DFT results

r2SCAN gives a neutral nitrogen vacancy (site 3 of 5) in Nb₅WCN₅ in Cm (supercell size: 36 atoms) an average nearest-neighbor outward relaxation at the defect site of 0.011 angstrom and a displacement d_max of the most displaced host atom of 0.048 angstrom. r2SCAN gives a neutral strontium vacancy in Sr₂Ir₄SnSb₃ in P4̄m2 (supercell size: 30 atoms) an average nearest-neighbor outward relaxation at the defect site of -0.012 angstrom and a displacement d_max of the most displaced host atom of 0.075 angstrom. r2SCAN gives a neutral oxygen vacancy (5-fold site) in LaBiRu₂O₆ in R3 (supercell size: 30 atoms) an average nearest-neighbor outward relaxation at the defect site of -0.103 angstrom and a displacement d_max of the most displaced host atom of 0.720 angstrom. r2SCAN predicts that neutral antimony on the platinum site (site 2 of 5) in SrPt₅Sb in P1̄ (supercell size: 42 atoms) has an average nearest-neighbor outward relaxation at the defect site of 0.079 angstrom and a displacement d_max of the most displaced host atom of 0.230 angstrom. r2SCAN gives a neutral Al vacancy (site 6 of 7) in Al7P3As4 in P1 (28-atom cell) an average nearest-neighbor outward relaxation at the defect site of -0.017 angstrom and a displacement d_max of the most displaced host atom of 0.117 angstrom. r2SCAN predicts that a neutral Cu-on-Pt antisite in Pt2NiAgCu8 in P2/m (24-atom cell) has an average nearest-neighbor outward relaxation at the defect site of -0.033 angstrom and a displacement d_max of the most displaced host atom of 0.065 angstrom. r2SCAN predicts that a neutral vanadium vacancy in Zr₂V₃Al in R3̄m (supercell size: 24 atoms) has an average nearest-neighbor outward relaxation at the defect site of 0.072 angstrom and a displacement d_max of the most displaced host atom of 0.161 angstrom. r2SCAN gives a neutral strontium vacancy in Sr₂CdO₃ in Immm (supercell size: 30 atoms) an average nearest-neighbor outward relaxation at the defect site of 0.218 angstrom and a displacement d_max of the most displaced host atom of 0.333 angstrom. r2SCAN predicts that a neutral barium vacancy (8-fold site) in ordered Ba₁.₅Ca₀.₅Mg in P4/mmm (supercell size: 24 atoms) has an average nearest-neighbor outward relaxation at the defect site of -0.686 angstrom and a displacement d_max of the most displaced host atom of 0.689 angstrom. r2SCAN predicts that a neutral copper vacancy (site 1 of 2) in Zr₄FeCu₃ in P4/mmm (supercell size: 32 atoms) has an average nearest-neighbor outward relaxation at the defect site of -0.057 angstrom and a displacement d_max of the most displaced host atom of 0.136 angstrom. r2SCAN gives a neutral iron vacancy in NbFeB₄ in P6/mmm (supercell size: 24 atoms) an average nearest-neighbor outward relaxation at the defect site of -0.012 angstrom and a displacement d_max of the most displaced host atom of 0.032 angstrom. r2SCAN predicts that a neutral Rh vacancy (12-fold site) in BaRh6Ge4 in P-6m2 (33-atom cell) has an average nearest-neighbor outward relaxation at the defect site of -0.008 angstrom and a displacement d_max of the most displaced host atom of 0.174 angstrom. r2SCAN gives a neutral ruthenium vacancy (11-fold site) in ScRu₆P₄ in P6̄m2 (supercell size: 33 atoms) an average nearest-neighbor outward relaxation at the defect site of -0.063 angstrom and a displacement d_max of the most displaced host atom of 0.241 angstrom. r2SCAN predicts that neutral indium on the arsenic site (next to 1 Ga and 3 In) in In₃Ga₄P₄As₃ in R3m (supercell size: 42 atoms) has an average nearest-neighbor outward relaxation at the defect site of 0.111 angstrom and a displacement d_max of the most displaced host atom of 0.264 angstrom. r2SCAN predicts that neutral tellurium on the yttrium site in La₃Y₂ScTe₆ in C2/m (supercell size: 36 atoms) has an average nearest-neighbor outward relaxation at the defect site of 0.221 angstrom and a displacement d_max of the most displaced host atom of 0.627 angstrom. r2SCAN gives a neutral nickel vacancy (site 4 of 4) in La₃Ni₈Sn in Cm (supercell size: 36 atoms) an average nearest-neighbor outward relaxation at the defect site of 0.002 angstrom and a displacement d_max of the most displaced host atom of 0.499 angstrom. r2SCAN predicts that a neutral Ti-on-Sb antisite (next to 2 Pt and 8 Ti) in Ti10PtSb5 in I422 (32-atom cell) has an average nearest-neighbor outward relaxation at the defect site of -0.059 angstrom and a displacement d_max of the most displaced host atom of 0.108 angstrom. r2SCAN predicts that a neutral Sn-on-Si antisite (site 2 of 9) in Sn7Si9 in Cm (48-atom cell) has an average nearest-neighbor outward relaxation at the defect site of 0.164 angstrom and a displacement d_max of the most displaced host atom of 0.166 angstrom. r2SCAN gives neutral scandium on the palladium site (12-fold site) in ScPd₅S in P4/mmm (supercell size: 28 atoms) an average nearest-neighbor outward relaxation at the defect site of 0.021 angstrom and a displacement d_max of the most displaced host atom of 0.183 angstrom. r2SCAN predicts that a neutral germanium vacancy (4-fold site) in LaPtGe₂ in P2₁/m (supercell size: 32 atoms) has an average nearest-neighbor outward relaxation at the defect site of 0.097 angstrom and a displacement d_max of the most displaced host atom of 0.114 angstrom. r2SCAN predicts that a neutral sulfur vacancy (next to 2 Ag and 3 Cr) in Ag₂Cr₃TaS₈ in P2/m (supercell size: 28 atoms) (remark: not the ground state) has an average nearest-neighbor outward relaxation at the defect site of -0.432 angstrom and a displacement d_max of the most displaced host atom of 1.400 angstrom. r2SCAN gives a neutral zinc vacancy (next to 3 Au, 4 Cu, 1 Ni and 6 Zn) in NiAuCu₂Zn₄ in R3̄m (supercell size: 32 atoms) (remark: doubtful: a label or description may not fit the structure that was computed) an average nearest-neighbor outward relaxation at the defect site of -0.043 angstrom. r2SCAN gives a neutral Ni vacancy (next to 9 Ni and 1 P) in LaNi8P2 in C2/m (33-atom cell) an average nearest-neighbor outward relaxation at the defect site of -0.005 angstrom and a displacement d_max of the most displaced host atom of 0.123 angstrom. r2SCAN predicts that neutral titanium on the molybdenum site (next to 2 Co, 10 Mo and 2 Ti) in TiMo₆Co in C2/m (supercell size: 24 atoms) has an average nearest-neighbor outward relaxation at the defect site of 0.004 angstrom and a displacement d_max of the most displaced host atom of 0.026 angstrom.